{"formula": "HfZrV4N6", "sg": "C2/m, #12", "xc": "PET-OMat-S (machine-learned potential)", "lowest optical phonon at the zone centre (negative if imaginary) [cm⁻¹]": -120.4}
{"formula": "Ta2ZnSi", "sg": "Pmmm", "case": "on the lattice of Ta2ZnGe", "xc": "PET-OMat-S (machine-learned potential)", "lowest optical phonon at the zone centre (negative if imaginary) [cm⁻¹]": -28.67}